Relaxed structures from a DFT study of the reaction O-GaEt2* + H2O → O-GaEt(OH)* + C2H6 (co-reactant's ligand exchange; following O-H* + GaEt3 → O-GaEt2* + C2H6; the grafted Ga is bonded to one O and one OH of the surface) on hydroxylated monoclinic HfO2(-111), with 2.3 terminal OH and 2.3 bridging OH per nm²

They can include metastable forms and reference structures, such as a clean host or a free molecule. Learned potentials proposed many of the starting structures, and made any amorphous part.

A slab (C4GaH21Hf36O78), relaxed in r2SCAN+rVV10 with the first 45 atoms held:
140
Lattice="11.8704 0 0 -4.9449 11.0328 0 0 0 27.5" pbc="T T F"
H 5.751 0.775 6.004
H 0.148 4.439 6
H 6.411 8.122 6.001
O 6.536 0.742 6.556
O 0.933 4.409 6.553
O 7.196 8.091 6.554
H 7.313 2.317 6.789
H 1.708 5.995 6.787
H -3.897 9.674 6.787
O 7.827 3.063 7.194
O 2.221 6.74 7.193
O -3.384 10.418 7.194
O 10.59 0.437 7.717
O 4.985 4.115 7.717
O -0.62 7.793 7.717
O 4.18 0.523 7.891
O -1.425 4.201 7.891
O 4.84 7.878 7.891
O 1.743 1.992 8.309
Hf 9.5 2.307 8.263
O 8.008 5.67 8.308
Hf 3.895 5.984 8.263
O 2.403 9.348 8.307
Hf -1.71 9.662 8.263
Hf 6.26 0.164 8.485
O 8.253 0.694 8.528
Hf 3.756 2.563 8.468
Hf 0.655 3.841 8.484
O 2.648 4.372 8.528
Hf -1.849 6.241 8.467
Hf 6.92 7.519 8.484
O -2.957 8.05 8.527
Hf 4.416 9.918 8.467
Hf 0.508 0.409 8.787
Hf 6.774 4.087 8.787
Hf 1.168 7.764 8.787
O 5.817 2.115 9.188
O 0.213 5.793 9.187
O 6.478 9.47 9.187
O -0.555 2.245 9.378
O 5.71 5.923 9.378
O 0.105 9.6 9.378
O 8.502 3.201 9.728
O 2.897 6.879 9.728
O -2.708 10.556 9.728
O 3.702 2.772 10.436
O -1.907 6.443 10.432
O 4.358 10.119 10.435
O 6.617 0.157 10.787
O 1.008 3.822 10.789
O 7.272 7.503 10.785
O 0.205 0.299 10.939
O 6.47 3.973 10.94
O 0.864 7.657 10.939
Hf 5.488 1.978 11.294
Hf -0.112 5.655 11.294
Hf 6.154 9.33 11.294
Hf -0.269 2.274 11.547
Hf 5.995 5.954 11.548
Hf 0.394 9.636 11.55
O 4.223 0.415 11.599
O -1.381 4.089 11.614
O 4.885 7.769 11.62
O 9.618 1.681 11.678
Hf 8.513 3.498 11.748
O 4.021 5.358 11.684
O -1.58 9.036 11.688
Hf 2.904 7.18 11.76
Hf -2.694 10.85 11.757
Hf 8.36 0.11 11.987
Hf 2.755 3.797 11.988
Hf -2.85 7.473 11.983
O 1.772 1.793 12.356
O 8.033 5.47 12.352
O 2.423 9.155 12.36
O 7.229 1.952 12.529
O 1.631 5.631 12.498
O -3.972 9.306 12.501
O -1.061 6.677 12.84
O 5.213 10.362 12.842
O 4.553 2.989 12.858
O -0.284 2.524 13.577
O 5.983 6.208 13.578
O 0.388 9.947 13.575
O 8.808 3.524 13.915
O 3.197 7.2 13.927
O -2.402 10.879 13.932
O 2.424 3.665 14.078
O -3.191 7.327 14.076
O 3.096 11.028 14.089
Hf 1.477 1.676 14.51
Hf 7.736 5.366 14.512
Hf 2.105 9.059 14.547
O -0.008 5.059 14.73
O 6.257 8.744 14.731
O 5.622 1.416 14.849
Hf 7.597 1.942 14.765
Hf 4.492 3.223 14.819
Hf 1.986 5.606 14.802
Hf -1.114 6.882 14.802
Hf -3.613 9.28 14.797
Hf 5.163 10.559 14.804
O 0.243 0.093 15.008
Hf -1.25 3.47 15.035
O 6.518 3.778 15.005
Hf 5.001 7.148 15.035
O 0.895 7.436 14.979
Hf -0.577 10.813 15.084
O 9.659 1.574 15.421
O 4.059 5.245 15.415
O -1.553 8.894 15.371
O 3.26 1.683 15.556
O -2.341 5.335 15.574
O 3.93 9.024 15.567
O 0.421 2.714 16.101
O 6.685 6.395 16.098
O 1.065 10.021 16.066
H 0.936 3.462 16.502
H 7.198 7.147 16.498
O 1.689 5.034 16.733
O 7.964 8.701 16.728
O 7.474 1.435 16.831
H 8.393 1.413 17.127
H 2.468 5.015 17.294
H -3.127 8.662 17.288
H -1.589 10.472 17.342
H 2.372 7.996 17.66
Ga 1.567 10.957 17.665
H 4.649 1.663 17.784
H 3.881 10.016 18.112
C 4.842 0.744 18.345
C -1.346 10.888 18.333
C 2.917 9.886 18.615
H 2.697 0.382 18.653
C 2.559 8.397 18.66
H -1.219 10.009 18.971
H 3.355 7.797 19.114
H 1.65 8.218 19.24
H 5.039 1.065 19.373
H 3.044 10.274 19.63

A slab (C4GaH21Hf36O78), relaxed in r2SCAN+rVV10 with the first 45 atoms held:
140
Lattice="11.8704 0 0 -4.9449 11.0328 0 0 0 27.5" pbc="T T F"
H 5.751 0.775 6.004
H 0.148 4.439 6
H 6.411 8.122 6.001
O 6.536 0.742 6.556
O 0.933 4.409 6.553
O 7.196 8.091 6.554
H 7.313 2.317 6.789
H 1.708 5.995 6.787
H -3.897 9.674 6.787
O 7.827 3.063 7.194
O 2.221 6.74 7.193
O -3.384 10.418 7.194
O 10.59 0.437 7.717
O 4.985 4.115 7.717
O -0.62 7.793 7.717
O 4.18 0.523 7.891
O -1.425 4.201 7.891
O 4.84 7.878 7.891
O 1.743 1.992 8.309
Hf 9.5 2.307 8.263
O 8.008 5.67 8.308
Hf 3.895 5.984 8.263
O 2.403 9.348 8.307
Hf -1.71 9.662 8.263
Hf 6.26 0.164 8.485
O 8.253 0.694 8.528
Hf 3.756 2.563 8.468
Hf 0.655 3.841 8.484
O 2.648 4.372 8.528
Hf -1.849 6.241 8.467
Hf 6.92 7.519 8.484
O -2.957 8.05 8.527
Hf 4.416 9.918 8.467
Hf 0.508 0.409 8.787
Hf 6.774 4.087 8.787
Hf 1.168 7.764 8.787
O 5.817 2.115 9.188
O 0.213 5.793 9.187
O 6.478 9.47 9.187
O -0.555 2.245 9.378
O 5.71 5.923 9.378
O 0.105 9.6 9.378
O 8.502 3.201 9.728
O 2.897 6.879 9.728
O -2.708 10.556 9.728
O 3.699 2.768 10.434
O -1.907 6.443 10.434
O 4.363 10.128 10.437
O 6.615 0.147 10.79
O 1.008 3.824 10.784
O 7.276 7.513 10.789
O 0.206 0.297 10.942
O 6.47 3.979 10.94
O 0.864 7.654 10.938
Hf 5.494 1.978 11.296
Hf -0.111 5.652 11.293
Hf 6.146 9.335 11.298
Hf -0.269 2.277 11.547
Hf 6 5.959 11.549
Hf 0.39 9.63 11.544
O 4.223 0.413 11.609
O -1.381 4.091 11.617
O 4.882 7.769 11.6
O 9.628 1.68 11.686
O 4.025 5.357 11.684
O -1.593 9.037 11.678
Hf -2.696 10.855 11.747
Hf 8.509 3.503 11.76
Hf 2.91 7.17 11.756
Hf 8.364 0.119 11.991
Hf 2.756 3.796 11.984
Hf -2.85 7.464 11.985
O 1.77 1.795 12.354
O 8.029 5.478 12.358
O 2.43 9.147 12.354
O 7.237 1.954 12.501
O 1.631 5.625 12.499
O -3.981 9.307 12.53
O 4.546 3 12.845
O -1.053 6.682 12.842
O 5.212 10.341 12.866
O -0.278 2.538 13.577
O 5.99 6.262 13.576
O 0.373 9.888 13.572
O 8.805 3.524 13.927
O 3.201 7.188 13.924
O -2.399 10.883 13.913
O 2.425 3.659 14.082
O -3.169 7.348 14.088
O 3.081 11.022 14.081
Hf 1.471 1.691 14.512
Hf 7.714 5.38 14.548
Hf 2.13 9.028 14.499
O 5.596 1.388 14.741
O -0.009 5.069 14.732
Hf 7.593 1.929 14.8
Hf 4.493 3.208 14.809
Hf 1.99 5.605 14.803
Hf -1.105 6.881 14.804
Hf -3.611 9.3 14.754
Hf 5.146 10.573 14.836
O 6.283 8.769 14.858
O 0.254 0.103 14.994
Hf -1.263 3.471 15.035
O 6.5 3.759 14.979
O 0.899 7.449 15.004
Hf -0.59 10.827 15.036
Hf 5.026 7.132 15.082
O 9.666 1.57 15.413
O 4.051 5.235 15.413
O -1.553 8.93 15.418
O 3.907 9.022 15.529
O 3.263 1.66 15.575
O -2.335 5.345 15.578
O 0.421 2.719 16.098
O 6.684 6.338 16.061
O 1.081 10.067 16.096
H 0.932 3.471 16.501
H 1.599 10.816 16.495
O 7.309 1.342 16.732
O 1.69 5.029 16.734
O -3.743 8.808 16.82
H -2.83 8.764 17.129
H 5.917 10.119 17.242
H 8.103 1.305 17.27
H 2.476 4.988 17.285
Ga 7.094 7.337 17.633
H 4.516 7.851 17.578
C 5.417 9.73 18.141
H -2.625 6.135 18.182
C 5.379 8.201 18.165
H 4.421 10.176 18.213
C 8.382 6.419 18.792
H 6.021 10.12 18.964
H 7.933 5.479 19.126
H 5.149 7.859 19.179
H -2.573 8.193 19.689
C -3.055 7.26 19.995
H -2.342 6.731 20.634
H 7.964 7.536 20.622

A slab (C4GaH21Hf36O78), relaxed in r2SCAN+rVV10 with the first 45 atoms held:
140
Lattice="11.8704 0 0 -4.9449 11.0328 0 0 0 27.5" pbc="T T F"
H 5.751 0.775 6.004
H 0.148 4.439 6
H 6.411 8.122 6.001
O 6.536 0.742 6.556
O 0.933 4.409 6.553
O 7.196 8.091 6.554
H 7.313 2.317 6.789
H 1.708 5.995 6.787
H -3.897 9.674 6.787
O 7.827 3.063 7.194
O 2.221 6.74 7.193
O -3.384 10.418 7.194
O 10.59 0.437 7.717
O 4.985 4.115 7.717
O -0.62 7.793 7.717
O 4.18 0.523 7.891
O -1.425 4.201 7.891
O 4.84 7.878 7.891
O 1.743 1.992 8.309
Hf 9.5 2.307 8.263
O 8.008 5.67 8.308
Hf 3.895 5.984 8.263
O 2.403 9.348 8.307
Hf -1.71 9.662 8.263
Hf 6.26 0.164 8.485
O 8.253 0.694 8.528
Hf 3.756 2.563 8.468
Hf 0.655 3.841 8.484
O 2.648 4.372 8.528
Hf -1.849 6.241 8.467
Hf 6.92 7.519 8.484
O -2.957 8.05 8.527
Hf 4.416 9.918 8.467
Hf 0.508 0.409 8.787
Hf 6.774 4.087 8.787
Hf 1.168 7.764 8.787
O 5.817 2.116 9.188
O 0.213 5.793 9.187
O 6.478 9.47 9.187
O -0.556 2.245 9.378
O 5.71 5.923 9.378
O 0.104 9.6 9.378
O 8.502 3.201 9.728
O 2.897 6.879 9.728
O -2.708 10.556 9.728
O 3.702 2.773 10.438
O -1.906 6.445 10.433
O 4.359 10.12 10.434
O 6.616 0.158 10.787
O 1.009 3.824 10.791
O 7.273 7.501 10.784
O 0.203 0.299 10.938
O 6.472 3.974 10.942
O 0.864 7.656 10.939
Hf 5.486 1.981 11.298
Hf -0.111 5.656 11.296
Hf 6.154 9.33 11.293
Hf -0.27 2.274 11.544
Hf 5.996 5.954 11.549
Hf 0.394 9.636 11.548
O 4.222 0.415 11.596
O -1.382 4.091 11.611
O 4.886 7.768 11.616
O 9.617 1.681 11.678
Hf 8.514 3.499 11.748
O 4.022 5.357 11.685
O -1.58 9.035 11.681
Hf 2.904 7.179 11.759
Hf -2.695 10.848 11.757
Hf 8.36 0.109 11.985
Hf 2.758 3.797 11.991
Hf -2.849 7.474 11.984
O 1.769 1.791 12.354
O 8.035 5.472 12.356
O 2.424 9.155 12.356
O 7.228 1.952 12.532
O 1.632 5.631 12.5
O -3.973 9.302 12.499
O -1.059 6.679 12.845
O 5.214 10.363 12.842
O 4.553 2.988 12.866
O -0.288 2.529 13.573
O 5.985 6.211 13.58
O 0.384 9.939 13.572
O 8.809 3.526 13.914
O 3.199 7.2 13.926
O -2.404 10.866 13.924
O 2.42 3.666 14.081
O -3.181 7.336 14.082
O 3.097 11.026 14.087
Hf 1.471 1.672 14.501
Hf 7.736 5.367 14.513
Hf 2.111 9.056 14.543
O -0.009 5.065 14.738
O 6.256 8.745 14.734
Hf 7.597 1.944 14.758
Hf 4.486 3.219 14.835
Hf 1.986 5.606 14.802
Hf -1.112 6.886 14.809
Hf -3.616 9.282 14.803
Hf 5.161 10.558 14.804
O 5.623 1.413 14.861
O 0.24 0.092 15.007
Hf -1.25 3.471 15.036
O 6.519 3.779 15
Hf 5.001 7.147 15.037
O 0.896 7.436 14.979
Hf -0.577 10.809 15.081
O 9.656 1.575 15.418
O 4.06 5.246 15.413
O -1.555 8.911 15.412
O 3.247 1.669 15.532
O -2.342 5.337 15.574
O 3.931 9.022 15.574
O 0.42 2.711 16.097
O 6.685 6.394 16.1
O 1.078 10.012 16.052
H 0.937 3.459 16.498
H 7.196 7.148 16.5
O 1.696 5.028 16.734
O 7.956 8.703 16.734
O 7.469 1.439 16.825
H 8.383 1.401 17.134
H 5.249 2.742 17.296
H 2.483 4.999 17.284
H -3.124 8.658 17.28
H 3.879 0.461 17.567
Ga 1.506 10.99 17.634
H 2.314 8.023 17.759
C 4.731 0.8 18.177
C 4.76 2.329 18.189
H 3.781 10.045 18.214
H 3.761 2.766 18.275
C 2.797 9.943 18.684
C 2.416 8.462 18.756
H 5.363 2.705 19.019
H 4.484 0.43 19.178
H 3.16 7.873 19.302
H 1.458 8.314 19.262
H 2.889 10.361 19.691

A slab (C4GaH23Hf36O79), relaxed in r2SCAN+rVV10 with the first 45 atoms held:
143
Lattice="11.8704 0 0 -4.9449 11.0328 0 0 0 27.5" pbc="T T F"
H 5.751 0.775 6.004
H 0.148 4.439 6
H 6.411 8.122 6.001
O 6.536 0.742 6.556
O 0.933 4.409 6.553
O 7.196 8.091 6.554
H 7.313 2.317 6.789
H 1.708 5.995 6.787
H -3.897 9.674 6.787
O 7.827 3.063 7.194
O 2.221 6.74 7.193
O -3.384 10.418 7.194
O 10.59 0.437 7.717
O 4.985 4.115 7.717
O -0.62 7.793 7.717
O 4.18 0.523 7.891
O -1.425 4.201 7.891
O 4.84 7.878 7.891
O 1.743 1.992 8.309
Hf 9.5 2.307 8.263
O 8.008 5.67 8.308
Hf 3.895 5.984 8.263
O 2.403 9.348 8.307
Hf -1.71 9.662 8.263
Hf 6.26 0.164 8.485
O 8.253 0.694 8.528
Hf 3.756 2.563 8.468
Hf 0.655 3.841 8.484
O 2.648 4.372 8.528
Hf -1.849 6.241 8.467
Hf 6.92 7.519 8.484
O -2.957 8.05 8.527
Hf 4.416 9.918 8.467
Hf 0.508 0.409 8.787
Hf 6.774 4.087 8.787
Hf 1.168 7.764 8.787
O 5.817 2.115 9.188
O 0.213 5.793 9.187
O 6.478 9.47 9.187
O -0.555 2.245 9.378
O 5.71 5.923 9.378
O 0.105 9.6 9.378
O 8.502 3.201 9.728
O 2.897 6.879 9.728
O -2.708 10.556 9.728
O 3.7 2.775 10.432
O -1.908 6.449 10.437
O 4.37 10.132 10.436
O 6.615 0.15 10.783
O 1.006 3.827 10.79
O 7.285 7.514 10.798
O 0.209 0.294 10.945
O 6.469 3.98 10.94
O 0.864 7.655 10.941
Hf 5.493 1.978 11.293
Hf -0.127 5.664 11.312
Hf 6.155 9.332 11.299
Hf -0.269 2.281 11.546
Hf 6.003 5.963 11.548
Hf 0.39 9.634 11.539
O 4.216 0.416 11.59
O -1.385 4.087 11.613
O 4.884 7.772 11.585
O 9.628 1.681 11.684
O 4.026 5.357 11.684
Hf 2.914 7.174 11.747
O -1.588 9.037 11.696
Hf -2.697 10.852 11.747
Hf 8.506 3.501 11.76
Hf 8.366 0.124 11.982
Hf 2.756 3.795 11.978
Hf -2.83 7.452 12.015
O 2.435 9.155 12.336
O 1.771 1.797 12.352
O 8.025 5.477 12.365
O 7.229 1.95 12.499
O 1.636 5.626 12.504
O -3.977 9.302 12.548
O 4.538 2.991 12.851
O -1.071 6.646 12.871
O 5.214 10.338 12.868
O -0.274 2.544 13.579
O 5.982 6.267 13.573
O 0.392 9.951 13.557
O 8.798 3.504 13.914
O 3.236 7.199 13.9
O -2.403 10.898 13.909
O 8.035 0.001 14.074
O 2.414 3.666 14.088
O -3.165 7.345 14.128
Hf 1.472 1.693 14.502
Hf 7.707 5.371 14.543
Hf 2.141 9.046 14.463
Hf 1.995 5.635 14.742
O 5.596 1.398 14.771
Hf 7.59 1.927 14.808
Hf 4.489 3.215 14.813
O -0.002 5.07 14.786
O 0.908 7.477 14.825
Hf -3.612 9.305 14.766
Hf 5.148 10.579 14.836
Hf -1.127 6.879 14.905
O 6.282 8.776 14.876
O 0.257 0.108 15.009
Hf -1.277 3.475 15.033
O 6.494 3.758 14.985
Hf -0.597 10.84 15.025
Hf 5.029 7.139 15.084
O 9.67 1.574 15.425
O 4.014 5.238 15.422
O -1.557 8.973 15.42
O 3.902 9.031 15.528
O 3.255 1.672 15.577
O -2.367 5.29 15.573
O 0.418 2.713 16.116
O 6.667 6.322 16.053
O 1.06 10.026 16.106
H 0.913 3.438 16.54
H 1.585 10.766 16.509
O 7.315 1.316 16.734
O 1.638 5.361 16.782
O -3.74 8.752 16.831
H 0.354 6.3 17.14
O -0.439 6.926 17.091
H -2.83 8.704 17.148
H -0.052 7.811 17.167
H 8.111 1.293 17.273
H 2.422 5.355 17.34
H 5.898 10.101 17.3
H 4.507 7.834 17.548
Ga 7.084 7.293 17.641
H 7.689 4.307 17.817
C 5.363 8.155 18.164
C 5.41 9.683 18.192
H -2.587 6.232 18.296
H 4.418 10.133 18.29
C 8.284 6.197 18.738
C 7.797 4.746 18.812
H 6.023 10.041 19.023
H 5.111 7.778 19.161
H 6.819 4.668 19.295
H 8.485 4.112 19.379
H 8.369 6.622 19.742

A slab (C4GaH23Hf36O79), relaxed in r2SCAN+rVV10 with the first 45 atoms held:
143
Lattice="11.8704 0 0 -4.9449 11.0328 0 0 0 27.5" pbc="T T F"
H 5.751 0.775 6.004
H 0.148 4.439 6
H 6.411 8.122 6.001
O 6.536 0.742 6.556
O 0.933 4.409 6.553
O 7.196 8.091 6.554
H 7.313 2.317 6.789
H 1.708 5.995 6.787
H -3.897 9.674 6.787
O 7.827 3.063 7.194
O 2.221 6.74 7.193
O -3.384 10.418 7.194
O 10.59 0.437 7.717
O 4.985 4.115 7.717
O -0.62 7.793 7.717
O 4.18 0.523 7.891
O -1.425 4.201 7.891
O 4.84 7.878 7.891
O 1.743 1.992 8.309
Hf 9.5 2.307 8.263
O 8.008 5.67 8.308
Hf 3.895 5.984 8.263
O 2.403 9.348 8.307
Hf -1.71 9.662 8.263
Hf 6.26 0.164 8.485
O 8.253 0.694 8.528
Hf 3.756 2.563 8.468
Hf 0.655 3.841 8.484
O 2.648 4.372 8.528
Hf -1.849 6.241 8.467
Hf 6.92 7.519 8.484
O -2.957 8.05 8.527
Hf 4.416 9.918 8.467
Hf 0.508 0.409 8.787
Hf 6.774 4.087 8.787
Hf 1.168 7.764 8.787
O 5.817 2.115 9.188
O 0.213 5.793 9.187
O 6.478 9.47 9.187
O -0.555 2.245 9.378
O 5.71 5.923 9.378
O 0.105 9.6 9.378
O 8.502 3.201 9.728
O 2.897 6.879 9.728
O -2.708 10.556 9.728
O 3.7 2.774 10.431
O -1.909 6.447 10.439
O 4.368 10.128 10.436
O 6.615 0.149 10.784
O 1.005 3.83 10.79
O 7.285 7.514 10.799
O 0.208 0.293 10.944
O 6.469 3.981 10.939
O 0.864 7.655 10.941
Hf 5.493 1.978 11.293
Hf -0.128 5.664 11.316
Hf 6.155 9.331 11.299
Hf -0.269 2.279 11.542
Hf 6.003 5.963 11.548
Hf 0.39 9.633 11.541
O 4.218 0.416 11.591
O -1.385 4.086 11.618
O 4.884 7.772 11.589
O 9.627 1.679 11.681
O 4.025 5.359 11.684
Hf 2.913 7.176 11.748
O -1.589 9.036 11.692
Hf -2.695 10.852 11.746
Hf 8.505 3.501 11.758
Hf 8.366 0.121 11.984
Hf 2.755 3.795 11.976
Hf -2.829 7.451 12.019
O 1.773 1.799 12.346
O 2.432 9.154 12.344
O 8.022 5.476 12.367
O 7.23 1.951 12.497
O 1.636 5.629 12.505
O -3.976 9.301 12.548
O 4.538 2.995 12.848
O -1.067 6.653 12.877
O 5.215 10.337 12.868
O -0.275 2.527 13.573
O 5.978 6.267 13.576
O 0.385 9.935 13.56
O 8.795 3.507 13.911
O 3.221 7.197 13.905
O -2.404 10.904 13.905
O 8.033 0 14.076
O 2.415 3.663 14.085
O -3.169 7.339 14.131
Hf 1.474 1.689 14.499
Hf 7.705 5.373 14.546
Hf 2.131 9.045 14.481
Hf 1.989 5.63 14.742
O 5.594 1.404 14.757
Hf 7.588 1.93 14.8
Hf 4.487 3.214 14.81
O -0.005 5.058 14.753
Hf -3.61 9.307 14.755
Hf 5.148 10.577 14.835
Hf -1.116 6.889 14.917
O 0.903 7.468 14.894
O 6.283 8.773 14.878
O 0.257 0.106 15.008
Hf -1.275 3.471 15.015
O 6.49 3.763 14.981
Hf -0.594 10.838 15.032
Hf 5.022 7.139 15.082
O 9.669 1.573 15.419
O 4.009 5.24 15.425
O -1.563 8.972 15.398
O 3.903 9.028 15.527
O 3.256 1.671 15.579
O 9.496 5.283 15.585
O 0.413 2.714 16.111
O 6.664 6.327 16.068
O 1.079 10.065 16.087
H 0.916 3.442 16.524
H 1.598 10.806 16.494
O 7.317 1.343 16.735
O 1.629 5.306 16.78
O -3.724 8.764 16.825
H 0.351 6.192 17.133
O -0.529 6.696 17.112
H -2.812 8.736 17.139
H 8.123 1.298 17.256
H 2.414 5.328 17.335
H 5.931 10.132 17.272
H -1.164 6.16 17.601
Ga 7.082 7.327 17.63
H 4.517 7.875 17.578
H 8.887 5.648 18.168
C 5.38 8.208 18.174
C 5.431 9.737 18.167
H 4.438 10.189 18.244
C 8.299 6.32 18.805
H 6.036 10.114 18.995
H -2.021 7.84 19.126
H 5.143 7.855 19.183
H 7.685 5.657 19.423
C -2.683 7.188 19.702
H -3.283 7.835 20.346
H -2.042 6.59 20.357

A slab (C4GaH23Hf36O79), relaxed in r2SCAN+rVV10 with the first 45 atoms held:
143
Lattice="11.8704 0 0 -4.9449 11.0328 0 0 0 27.5" pbc="T T F"
H 5.751 0.775 6.004
H 0.148 4.439 6
H 6.411 8.122 6.001
O 6.536 0.742 6.556
O 0.933 4.409 6.553
O 7.196 8.091 6.554
H 7.313 2.317 6.789
H 1.708 5.995 6.787
H -3.897 9.674 6.787
O 7.827 3.063 7.194
O 2.221 6.74 7.193
O -3.384 10.418 7.194
O 10.59 0.437 7.717
O 4.985 4.115 7.717
O -0.62 7.793 7.717
O 4.18 0.523 7.891
O -1.425 4.201 7.891
O 4.84 7.878 7.891
O 1.743 1.992 8.309
Hf 9.5 2.307 8.263
O 8.008 5.67 8.308
Hf 3.895 5.984 8.263
O 2.403 9.348 8.307
Hf -1.71 9.662 8.263
Hf 6.26 0.164 8.485
O 8.253 0.694 8.528
Hf 3.756 2.563 8.468
Hf 0.655 3.841 8.484
O 2.648 4.372 8.528
Hf -1.849 6.241 8.467
Hf 6.92 7.519 8.484
O -2.957 8.05 8.527
Hf 4.416 9.918 8.467
Hf 0.508 0.409 8.787
Hf 6.774 4.087 8.787
Hf 1.168 7.764 8.787
O 5.817 2.115 9.188
O 0.213 5.793 9.187
O 6.478 9.47 9.187
O -0.555 2.245 9.378
O 5.71 5.923 9.378
O 0.105 9.6 9.378
O 8.502 3.201 9.728
O 2.897 6.879 9.728
O -2.708 10.556 9.728
O 3.701 2.774 10.431
O -1.909 6.447 10.439
O 4.368 10.128 10.436
O 6.615 0.149 10.784
O 1.005 3.829 10.79
O 7.285 7.514 10.799
O 0.208 0.292 10.944
O 6.469 3.981 10.939
O 0.863 7.655 10.941
Hf 5.493 1.978 11.293
Hf -0.129 5.664 11.315
Hf 6.155 9.332 11.299
Hf -0.269 2.279 11.542
Hf 6.003 5.963 11.549
Hf 0.39 9.632 11.54
O 4.218 0.416 11.591
O -1.384 4.086 11.619
O 4.884 7.772 11.59
O 9.627 1.68 11.68
O 4.025 5.359 11.683
Hf 2.914 7.176 11.748
O -1.59 9.036 11.69
Hf -2.695 10.851 11.746
Hf 8.505 3.501 11.758
Hf 8.366 0.122 11.983
Hf 2.755 3.795 11.976
Hf -2.83 7.45 12.019
O 1.773 1.798 12.346
O 2.431 9.154 12.343
O 8.023 5.476 12.367
O 7.23 1.952 12.496
O 1.636 5.629 12.504
O -3.976 9.3 12.551
O 4.538 2.995 12.848
O -1.067 6.653 12.876
O 5.216 10.338 12.867
O -0.276 2.523 13.574
O 5.979 6.266 13.578
O 0.382 9.933 13.56
O 8.795 3.51 13.912
O 3.221 7.196 13.905
O -2.404 10.902 13.907
O 8.032 0.002 14.073
O 2.414 3.661 14.084
O -3.169 7.337 14.132
Hf 1.474 1.687 14.499
Hf 7.706 5.372 14.548
Hf 2.13 9.046 14.478
Hf 1.989 5.629 14.74
O 5.593 1.402 14.756
Hf 7.587 1.93 14.801
Hf 4.486 3.214 14.81
O -0.005 5.057 14.75
Hf -3.611 9.305 14.76
Hf 5.147 10.578 14.835
Hf -1.116 6.891 14.915
O 0.903 7.467 14.894
O 6.282 8.771 14.878
O 0.257 0.104 15.009
Hf -1.275 3.469 15.014
O 6.49 3.762 14.981
Hf -0.594 10.837 15.033
Hf 5.022 7.14 15.083
O 9.668 1.573 15.418
O 4.01 5.238 15.423
O -1.565 8.97 15.402
O 3.901 9.032 15.518
O 3.256 1.671 15.579
O 9.496 5.283 15.594
O 0.413 2.713 16.112
O 6.665 6.324 16.068
O 1.08 10.064 16.086
H 0.918 3.439 16.524
H 1.599 10.806 16.493
O 7.317 1.342 16.735
O 1.636 5.307 16.779
O -3.736 8.755 16.832
H 0.361 6.193 17.126
O -0.537 6.667 17.11
H -2.828 8.714 17.157
H 8.122 1.298 17.257
H 2.422 5.326 17.332
H 5.908 10.145 17.255
H -1.161 6.047 17.506
H 4.459 7.893 17.533
Ga 7.038 7.338 17.63
C 5.322 8.219 18.133
C 5.381 9.747 18.135
H 4.39 10.206 18.19
H -2.696 6.309 18.575
C 8.146 6.378 18.939
H 7.778 5.348 18.992
H 5.969 10.115 18.979
H 5.078 7.863 19.14
C 8.13 7.03 20.323
H -3.341 8.047 20.293
H 7.115 7.099 20.72
H 8.724 6.472 21.053
